VV⁰ in 3C-SiC with side Ge and back Sn at (−1, −1, 0)% strain, 0.7% ¹³C and 3.5% ²⁹Si | PBE (216 sites) and PyCCE | Fermi contact interaction for carbon-13 at C1: 111 MHz | average number of nuclear-spin memories per center: 0.397 | T_2*: 0.797 µs | T_2: 1.71 ms
charge-neutral VV centre in 3C-SiC with 2.2% carbon-13 and 0.8% silicon-29 at an applied strain of (+1.5, +1.5, 0)% | PBE (216 sites) and PyCCE | Fermi contact interaction for carbon-13 at C1: 48.9 MHz | average number of nuclear-spin memories per center: 0.425 | T_2*: 1.81 µs
NV⁻ in diamond with cap Ge and back Ge at (+2, +2, −2)% strain, 0.57% ¹³C | r²SCAN with core polarisation | Fermi contact interaction for carbon-13 at C1: 178 MHz